First-principles data

Q: What does HSE06 give for Hf substituting for Lu in LuAuAl (P31m) (1 in 9)?
A: The near-Fermi-level density of states (DOS, window half-width ≈ 0.4 eV) is 0.364 states/eV per atom.

Task: estimate the PBEsol result for a substitutional As impurity at the Se site (As_{Se}) in Ca4SeTe3 (Cmmm, no. 65) (1 of 4 replaced).
Answer: substitution energy 2.66 eV

Q: What does vdW-DF3-opt1 give for Hf substituting for Li in LiZr3 (I4/mmm) (1 in 8) (remark: doubtful: it includes the strain energy of another functional's geometry)?
A: The substitution energy is -0.53 eV.

Q: What does PBEsol give for Cd4ZnS4Se(010) (Imm2, no. 44) (8.1 Å thick)?
A: The VBM depth below vacuum is 5.81 eV.